First-principles data

crystal	case	theory	remark	log10(k∞,max/s⁻¹) at 200 °C	log10(k∞,max/s⁻¹) at 300 °C	log10(k∞,max/s⁻¹) at 400 °C
gas-phase reaction RhCp(CO)(py) → RhCp(CO) + pyridine	py: pyridine	a collision-limit estimate on ωB97M-V//PBE0-D3(BJ)	not checked against measurements; a ground state's spin is unsure	3.2	5.9	7.8
the gas-phase reaction Rh(iPr-amd)(CO)2 → Rh(iPr-amd)(CO) + CO	iPr-amd: N,N'-diisopropylacetamidinato	a collision-limit estimate on CCSD(T)//PBE0-D3(BJ)	not checked against measurements	-5.7	-1.5	1.4
gas-phase reaction Co(acnac)3 → Co(acnac)2 + acnac	acnac: 4-methylamino-3-penten-2-onato	a collision-limit estimate on r²SCAN-D4//PBE0-D3(BJ)	not checked against measurements; the functionals disagree widely; a ground state's spin is unsure	-0.6	3.6	6.6
gas-phase reaction Hf(NMe2)3(dmae) → Hf(NMe2)3 + dmae	dmae: 2-dimethylaminoethoxo	a collision-limit estimate on r²SCAN-D4//PBE0-D3(BJ)	not checked against measurements	-32.3	-22.9	-16.4